Within optB86b-vdW, Ca2CdAs2 (Cmc21) is found to have a magnetic moment of 0.00 μB/atom.
Within r2SCAN, KBiClF$_{3}$ (No. 61) is found to have a hole polaron level depth (ε$_{pol}$ − E$_{VBM}$) of 3.31 eV, a stabilisation energy of the self-trapped hole relative to the delocalised hole of 1.28 eV and a hole polaron migration barrier of 0.634 eV.